Calculated properties

Th6Pd5Au3 in No. 146 / DFT-r2SCAN / Fermi velocity 2.10 10⁵ m/s
TaV2 Laves phase in No. 227 / DFT-r2SCAN / Fermi velocity 1.77 10⁵ m/s
Ta6NbAl in No. 24 / DFT-r2SCAN / Fermi velocity 2.07 10⁵ m/s
Zr2Rh in No. 140 / DFT-r2SCAN / Fermi velocity 2.65 10⁵ m/s
Zr8Ti2Sb7 in No. 58 / DFT-r2SCAN / Fermi velocity 2.08 10⁵ m/s
Pa3Co4Ni2Ga5 in No. 71 / DFT-r2SCAN / Fermi velocity 2.46 10⁵ m/s
Th3PtCd5 in No. 174 / DFT-r2SCAN / Fermi velocity 3.53 10⁵ m/s
TcAs in Pnma / DFT-r2SCAN / Fermi velocity 2.54 10⁵ m/s
Pa3Ni6Ga5 in Immm / DFT-r2SCAN / Fermi velocity 2.93 10⁵ m/s
Sc5Si3 in No. 193 / DFT-r2SCAN / Fermi velocity 1.99 10⁵ m/s
LaNiSn in Pnma / DFT-r2SCAN / Fermi velocity 2.99 10⁵ m/s
La4RuPb2 in I-42d / DFT-r2SCAN / Fermi velocity 1.72 10⁵ m/s
Y3Tc3Ga8 in Immm / DFT-r2SCAN / Fermi velocity 3.48 10⁵ m/s
PaUCo2 in No. 5 / DFT-r2SCAN / Fermi velocity 2.18 10⁵ m/s
NbCrSi in No. 189 / DFT-r2SCAN / Fermi velocity 2.17 10⁵ m/s
Sc5Pt2Bi in No. 140 / DFT-r2SCAN / Fermi velocity 1.68 10⁵ m/s